Computed values

r²SCAN gives La5ScIn2N2 (I4/mmm) a volume of 26 Å³/atom.
r²SCAN predicts that rhombohedral Cs₄ZnP₂ (R-3m) has a formation energy of -0.5 eV/atom.
SevenNet-l3i5 (machine-learned potential) gives monoclinic Sr₄PbTe₃Se₂ (Cm) a volume of 35 Å³/atom.
rVV10 gives Pt2Te2Cl3F (P1) a density of 6.800 g/cm³, a mean distance to the nearest neighbour of 2.441 Å, a lattice constant a of 3.979 Å, a lattice constant b of 6.675 Å, a lattice constant c of 7.521 Å and a mean distance from Cl to its nearest neighbour of 2.561 Å.